[PBEsol on r2SCAN geometries] Bi on Ta's site in amorphous Ta50Si20N30, mean over sites (remark: not checked against measurements; a learned potential made the glass; some hops end in hardly any well; some hops differ from the host atom's; only 2 sites gave a value; sites were chosen for an easy hop of the host's atom): ΔQ relative to Ta self-diffusion (ΔE_m − E_b, vacancy mechanism, E_b > 0 for attraction) = -2.34 eV